DFT results

Ta4SiS8 in P63/mmc, #194 | DFT (r2SCAN) | total magnetic moment per atom: 0.0 μ_B/atom